Computed values

At the DFT (PBEsol) level, NiAg (R3̄m, No. 166) shows a mean Fermi velocity of 3.063 10⁵ m/s.
At the DFT (PBE) level, Ti₃VO₈ (P4̄m2, No. 115) (uniaxial [001] strain of -3%) shows a net magnetic moment of 0.08 μB/atom.
According to DFT (PBEsol), Mg₂ZnO₃ (I4/mmm, No. 139) has a lattice constant a of 2.996 Å, a lattice constant c of 12.68 Å, a density of 4.728 g/cm³, a mean distance to the nearest neighbour of 2.105 Å, a shortest distance from O to its first shell of neighbours of 2.098 Å and a longest distance from O to its first shell of neighbours of 2.132 Å.
At the DFT (PBEsol) level, MgAg₆Cl₈ (Fm3̄m, No. 225) shows a lattice constant a of 10.86 Å, a density of 4.960 g/cm³, a mean distance to the nearest neighbour of 2.623 Å, a shortest distance from Cl to its first shell of neighbours of 2.520 Å and a longest distance from Cl to its first shell of neighbours of 2.721 Å.
According to DFT (PBEsol), Au₂Nb₃S₆Te (P6̄2m, No. 189) (remark: doubtful) has a mean distance to the nearest neighbour of 2.427 Å and a mean distance from the Au site to its 2 nearest neighbours of 2.403 Å.
According to AM05, Li₂Br₃ (R3̄c, No. 167) (same cell size and shape as Li₂I₃) has a density of states within about 0.2 eV of the Fermi level of 1.398 states/eV per atom.
At the DFT (PBEsol) level, WMoS2Se2 (P-3m1) (+0.5% uniaxial strain along [1-100]) (remark: doubtful) shows a mean electron effective mass of 0.68 m_e.
According to PET-OMat-S (machine-learned potential), In₃GaBr₃ (Pm3̄m, No. 221) has a formation energy of -0.55 eV/atom.
According to DFT (r2SCAN), MgZn₃O₄ (P3m1, No. 156) (+2.4% isotropic strain within the (112̄0) plane) (remark: without LO-TO splitting) has a highest zone-center phonon frequency of 591 cm-1.
According to PBE+D3(BJ), MgHgSeTe (R3m, No. 160) has a lowest optical phonon at the zone centre (negative if imaginary) of 17.28 cm⁻¹.
According to hybrid DFT (HSE06), AlTaO4 (Pbcn) (-1% biaxial strain in the (001) plane) has a calculated band gap of 4.89 eV.
At the DFT (PBEsol) level, orthorhombic perovskite BaTiO₃ (-1% isotropic strain within the (100) plane) shows a longest distance from O to its first shell of neighbours of 1.998 Å and a strain normal to the (100) plane of 0.669 %.
According to DFT (PBE), Mg₂SnPCl₃ (P4/mmm, No. 123) has a density of states within about 0.2 eV of the Fermi level of 0.108 states/eV per atom.
According to DFT (PBEsol), 4H-ZnS (P63mc) (+0.8% biaxial strain in the (0001) plane) has a lowest optical phonon at the zone centre (negative if imaginary) of 55.11 cm⁻¹.
At the DFT (PBEsol) level, ZrTaNb4N6 (P3m1) (-1.5% biaxial strain in the (0001) plane) shows a volume of 10.4 Å³/atom.
At the hybrid DFT (HSE06) level, CaInAs (P-62m) (on the lattice of CaAgAs) shows a calculated band gap of 0.00 eV.